Computed values

crystal  space group  system  theory  result
Ti2PdCu2Zn2  R-3m  (10-11) surface plane, 3.6 Å film  r2SCAN meta-GGA  average DOS within approximately ±0.2 eV of the Fermi level 0.617 states/eV per atom; spin polarization around the Fermi energy 9.32 %; highest spin moment of any atom 0.993 Bohr magnetons
Zr4InSiC2  P-6m2  (11-20) surface, 6.6 Å film  GGA-PBEsol  average DOS within approximately ±0.2 eV of the Fermi level 0.657 states/eV per atom